[HSE] rutile MgF2 (P42/mnm), interstitial B: closest boron–fluorine distance, charge state +3 = 1.38 Å, closest boron–fluorine distance, charge state +1 = 1.49 Å, closest boron–fluorine distance, charge state 0 = 1.35 Å, closest boron–fluorine distance, charge state -1 = 1.45 Å